With r2SCAN+rVV10, we obtain for CsClF4 in Immm an enthalpy of formation of -1.6 eV atom⁻¹.

With r2SCAN+rVV10, we obtain for BiUTe in P4/nmm an enthalpy of formation of -0.8 eV atom⁻¹.